Computed values

When a neutral tungsten vacancy (V(W)) (next to 2 Mo, 1 Nb and 5 W) in NbW5Mo2 (space group C2/m, monoclinic) (cell size N_atoms = 24) is calculated with r2SCAN+SOC, the density of electronic states g(E) within roughly 0.4 eV on either side of the Fermi level is 0.533 states/eV per atom.
We ran hybrid DFT (HSE06) on a neutral gallium-on-lanthanum antisite defect (Ga(La)) in LaZr2Ga2 (space group I4/mmm, tetragonal) (cell size N_atoms = 25) and found that its density of electronic states g(E) within roughly 0.4 eV on either side of the Fermi level is 0.867 states/eV per atom.
When SrTi4O8 (space group R-3m, rhombohedral) is calculated with DFT (PBEsol), the density of electronic states g(E) within roughly 0.4 eV on either side of the Fermi level is 0.551 states/eV per atom.
We ran hybrid DFT (HSE06) on SrRhIrGe2 (space group I-4m2, tetragonal) and found that its density of electronic states g(E) within roughly 0.4 eV on either side of the Fermi level is 0.223 states/eV per atom.
When strontium substituting for calcium (Sr(Ca)) in CaIrInGa2Al (space group Pmma, orthorhombic) (1 out of 4) is calculated with DFT (r2SCAN), the density of electronic states g(E) within roughly 0.4 eV on either side of the Fermi level is 0.252 states/eV per atom.
When a neutral Mo-on-Zr antisite in Zr2MoAu (space group P4/mmm) (32-atom cell) is calculated with v2-sregTM, the density of electronic states g(E) within roughly 0.4 eV on either side of the Fermi level is 0.804 states/eV per atom.
When bismuth substituting for antimony (Bi(Sb)) in Mg2RhCoSb2 (space group C2/c, monoclinic) (1 out of 8) is calculated with DFT (PBEsol), the density of electronic states g(E) within roughly 0.4 eV on either side of the Fermi level is 0.570 states/eV per atom, the near-EF spin polarization is -2.66 %, the cell spin magnetic moment is 3.835 μ_B and the largest on-site spin moment is 0.863 μ_B.
When boron substituting for carbon (B(C)) in Zr4CN3 (space group P4/mmm, tetragonal) (1 out of 4) is calculated with hybrid DFT (HSE06), the density of electronic states g(E) within roughly 0.4 eV on either side of the Fermi level is 0.248 states/eV per atom.